At the HSE06 ΔSCF on r²SCAN+rVV10 geometries level, a C atom (in a molecule with no bond to the surface; bonded to 2 H, C and Si) of intact adsorbed Si(nPr)Cl3 on OH-terminated amorphous SiO₂ (4.1 OH nm⁻²) (surface coverage 0.69 nm⁻²) (remark: not checked against measurements; one small patch, and a learned potential made the glass; the surface is metastable, as it has a lower form) shows a core-level C 1s binding-energy shift (relative to C bonded to 2 H, C and Si in gaseous Si(nPr)Cl3) of -0.79 eV. According to RPBE ΔSCF on r²SCAN+rVV10 geometries, a C atom (in C14H16Ru; bonded to 2 C and Ru, and to Ru of the surface) of reacted Ru(EtCp)2 (split into C14H16Ru (on Ru) and 2 × H (on Ru)) on pristine ruthenium (0001) substrate (surface coverage 0.99 nm⁻²) (remark: not checked against measurements; other products may be lower) has a core-level C 1s binding-energy shift (relative to C bonded to H, 2 C and Ru in gaseous Ru(EtCp)2, 1.43, 1.43 and 2.18 Å from its heavy neighbours, after adding the adsorbate-free surface's work function) of -0.74 eV. At the PBEsol ΔSCF on r²SCAN+rVV10 geometries level, a C atom (in C5H4N; bonded to N and C, and to O of the surface) of reacted pyridine (split into C5H4N (on Ir and O) and H (on Ir)) on Ir(111) slab with a p(2×2) array of O adatoms in threefold fcc positions (¼ monolayer) (surface coverage 0.98 nm⁻²) (remark: not checked against measurements; other products may be lower) shows a core-level C 1s binding-energy shift (relative to C bonded to H, N and C in gaseous pyridine, after adding the adsorbate-free surface's work function) of 0.70 eV. According to r²SCAN ΔSCF on r²SCAN+rVV10 geometries, a C atom (in C11H24N3Zr; bonded to H, 2 C and Zr; one of 5 alike) of reacted ZrCp(NMe2)3 (turned into C11H24N3Zr (with H from the slab, on O)) on Si(100)(2×1) with 0.5 ML OH and 0.5 ML H paired on each dimer, with OH confined to one side of the row (surface coverage 0.85 nm⁻²) (remark: not checked against measurements; other products may be lower) has a core-level C 1s binding-energy shift (relative to C bonded to H, 2 C and Zr in gaseous ZrCp(NMe2)3) of -0.36 eV, an initial-state part of the C 1s shift (relative to C bonded to H, 2 C and Zr in gaseous ZrCp(NMe2)3) of 0.67 eV and a final-state (screening) part of the C 1s shift (relative to C bonded to H, 2 C and Zr in gaseous ZrCp(NMe2)3) of -1.03 eV. At the RPBE ΔSCF on r²SCAN+rVV10 geometries level, a C atom (in C6H17N3Si; bonded to 3 H and N; C-N 1.47 Å; one of 4 alike) of reacted SiH(NMe2)3 (split into C6H18N3Si (on W) and H (on W)) on pristine tungsten (110) substrate (surface coverage 0.88 nm⁻²) (remark: not checked against measurements; other products may be lower) shows a core-level C 1s binding-energy shift (relative to C bonded to 3 H and N in gaseous SiH(NMe2)3, after adding the adsorbate-free surface's work function) of -0.75 eV. According to r²SCAN ΔSCF on r²SCAN+rVV10 geometries, a C atom (in C8H10O2Ru; bonded to 2 H, C and Ru; one of 2 alike) of the adsorbed product of the step Ru(dmbd)(CO)3 → Ru(dmbd)(CO)2* + CO* (dmbd = 2,3-dimethylbutadiene) on pristine molybdenum (110) substrate (surface coverage 0.89 nm⁻²) (remark: not checked against measurements; the product may have lower forms) has a core-level C 1s binding-energy shift (relative to C bonded to 2 H, C and Ru in gaseous Ru(dmbd)(CO)3, after adding the adsorbate-free surface's work function) of -1.61 eV, an initial-state part of the C 1s shift (relative to C bonded to 2 H, C and Ru in gaseous Ru(dmbd)(CO)3, after adding the adsorbate-free surface's work function) of 0.44 eV and a final-state (screening) part of the C 1s shift (relative to C bonded to 2 H, C and Ru in gaseous Ru(dmbd)(CO)3, after adding the adsorbate-free surface's work function) of -2.05 eV. According to PBEsol ΔSCF on r²SCAN+rVV10 geometries, a C atom (in C9H24HfN3; bonded to 3 H and N; one of 3 alike) of the adsorbed product of the step O-H* + Hf(NEtMe)4 → O-Hf(NEtMe)3* + HNEtMe on hydroxylated α-Al₂O₃ (0001) facet with bridge-bonded OH at a surface concentration of 15.3/nm² (surface coverage 0.73 nm⁻²) (remark: not checked against measurements; the product may have lower forms) has a core-level C 1s binding-energy shift (relative to C bonded to 3 H and N in gaseous Hf(NEtMe)4) of -1.45 eV. At the r²SCAN ΔSCF on r²SCAN+rVV10 geometries level, a C atom (bonded to H and 2 C, and to Hf of the surface) of intact adsorbed MgCp2 on surface-hydroxylated m-HfO₂(-111) (2.3 OH_t and 2.3 OH_br per nm²) (surface coverage 0.76 nm⁻²) (remark: not checked against measurements; partly dissociated, with a bond stretched by over 18%) shows a core-level C 1s binding-energy shift (relative to C bonded to H, 2 C and Mg in gaseous MgCp2) of -1.51 eV, an initial-state part of the C 1s shift (relative to C bonded to H, 2 C and Mg in gaseous MgCp2) of -0.17 eV and a final-state (screening) part of the C 1s shift (relative to C bonded to H, 2 C and Mg in gaseous MgCp2) of -1.34 eV. According to HSE06 ΔSCF on r²SCAN+rVV10 geometries, a C atom (bonded to 3 H and C; one of 4 alike) of intact adsorbed Hf(OEt)4 on β-Si₃N₄(0001) termination carrying 6.0 NH₂ + 6.0 NH per nm² (surface coverage 0.67 nm⁻²) (remark: not checked against measurements) has a core-level C 1s binding-energy shift (relative to C bonded to 3 H and C in gaseous Hf(OEt)4) of -1.17 eV. According to PBEsol ΔSCF on r²SCAN+rVV10 geometries, a C atom (in C2H5; bonded to 2 H and C, and to 3 Co of the surface) of reacted AlEt3 (split into C4H10Al (on Co) and C2H5 (on Co)) on pristine cobalt (0001) substrate (surface coverage 1.19 nm⁻²) (remark: not checked against measurements; other products may be lower) has a core-level C 1s binding-energy shift (relative to C bonded to 2 H, C and Al in gaseous AlEt3, after adding the adsorbate-free surface's work function) of -0.07 eV. According to r²SCAN ΔSCF on HSE06 geometries, a C atom (bonded to 1 O at 1.45 Å and 3 Si at 1.86 to 1.92 Å; 2.2 Å from the defect's centre; 0.7 Å into the 4H-SiC from the interface) at a Si dangling bond (backed by three C) with added F (charge 0; 0.2 Å into the 4H-SiC from the interface) in a stack of SiO₂ on a 4H-SiC(11-20) substrate (remark: atoms' shifts narrowly missed their lab check; one small model of the interface) has a core-level C 1s binding-energy shift (relative to the same atom without the defect) of 0.04 eV. At the RPBE ΔSCF on r²SCAN+rVV10 geometries level, a C atom (in CF; bonded to F, and to 2 Ru of the surface) of reacted CF2 (split into CF (on Ru) and F (on Al)) on bare RuAl(110) (coverage 1.00 per nm²) (remark: not checked against measurements; other products may be lower) shows a core-level C 1s binding-energy shift (relative to C bonded to 2 F in gaseous CF2, after adding the adsorbate-free surface's work function) of -7.83 eV. At the RPBE ΔSCF on r²SCAN+rVV10 geometries level, a C atom (bonded to 3 H and C) of intact adsorbed acetic acid on clean Si-Co-Si trilayer-terminated CoSi₂(111) (surface coverage 0.91 nm⁻²) (remark: not checked against measurements; at best metastable, as a reacted form is lower; the hole is probably overscreened in this small cell; a charge-transfer final state, so the main line may lie higher) shows a core-level C 1s binding-energy shift (relative to C bonded to 3 H and C in gaseous AcOH, after adding the adsorbate-free surface's work function) of -0.29 eV.